Calculated properties

r²SCAN+U gives Y2CuFeO5 (Pmn21) a spin-spiral stabilization energy relative to the most stable collinear configuration of 4.3 meV per magnetic atom, a turn angle per unit length of the magnetic spiral of 267 ° per nm, a spin-spiral period of 13 Å and a spin-spiral turn angle between the closest neighbors that turn, measured from collinear alignment of 86 °. PBEsol gives As2Ca3Fe2La2N6Nb2S (I4/mmm) a maximum phonon frequency ω_max at the Gamma point (no NAC) of 741 cm⁻¹. spin-polarised G₀W₀@HSE06 (with r²SCAN+U's spin-orbit coupling added) predicts that MgO6Sn2V (R3) (start: HSE06) has an Eg (HSE06+G0W0+SOC) of 1.67 eV, a conduction band edge spin splitting (HSE06+G0W0 with SOC) of 0.00 eV and an energy of the lowest unoccupied d state above the CBM (G0W0 on HSE06, with SOC) of 4.16 eV. r²SCAN gives Al3C2 (R-3m) (spin-paired calculation) a volume per atom of 12 A^3/atom. r²SCAN+rVV10 gives MoS (C2/m) a ΔEf of -0.7 eV/atom. r²SCAN predicts that SnZn2Zr2 (P-62m) has a magnetic moment per atom of 0.0 μ_B/atom. r²SCAN predicts that AgNiO3 (Cmmm) has a G of 50 GPa and a Young's modulus of 138 GPa. Measurements on B2O3 (phase not stated) find a mean surface energy of 0.096 J/m² (solid). r²SCAN gives the B2O3 (0001) surface (R-3c) a surface formation energy of 0.1 J m-2. r²SCAN+rVV10 predicts that O5SbY2 (P-1) has a ΔEf of -3.1 eV/atom. r²SCAN+rVV10 gives Bi3CuSn2 (P4/mmm) a ΔEf of 0.3 eV/atom. r²SCAN gives olivine MnO4P a magnetic moment per atom of 0.0 μ_B/atom. PBEsol gives Fe3Ti4Zn5 (P-6m2) an incompressibility of 140 GPa. r²SCAN+U predicts that KLaO6V2 (C2) has a ΔEf of -2.8 eV/atom. r²SCAN predicts that Co3In2RhTi2 (P4/nmm) (remark: the magnetic order is undecided) has a magnetic moment per atom of 0.1 μ_B/atom. r²SCAN+rVV10 predicts that AgBSe2 (I-42d) has a ρ of 6.09 g cm⁻³ and a cohesive energy of 3.85 eV/atom. r²SCAN+DMFT at 600 K with a fixed double counting gives AsCo2Ni2Pd (Cmcm) (double counting: fixed, bands: r2scan, kelvin: 600) a smaller of the magnetic-ion shares of the valence and conduction band edge states in DMFT, taken as 0 when no gap exists or a wide band sets it of 0.00 %. r²SCAN gives CMn2Mo2Nb (P41212) a G of 105 GPa and a Young's modulus of 267 GPa. a fit to the RPA's screening (on r²SCAN's bands) predicts that B3CsF12Mg (R-3) has an inverse screening radius of 1.43 Å⁻¹. r²SCAN predicts that the Ag2CF6MnO2 (011) surface (P-1) has a surface formation energy of 0.2 J m-2. r²SCAN predicts that S6Ti2V3 (R-3) has a magnetic moment per atom of 0.0 μ_B/atom. r²SCAN gives Mn3NbSiZr (P-3m1) a maximum local magnetic moment of 2.67 Bohr magnetons, a magnetization of 0.24 T, a magnitude of the spin polarisation P at the Fermi energy of 10 % and a lowest energy among non-FM spin configurations, referenced to FM of -71 meV per magnetic atom. r²SCAN+U gives HgNi3O4 (R-3m) a volume per atom of 10 A^3/atom. r²SCAN gives the Cu2Mn3Se4 (100) surface (P-43m) an ionization potential of 5.3 eV. r²SCAN+rVV10 predicts that the (001) surface of LiGeTe2 (P2/m) has a WF of 4.3 eV.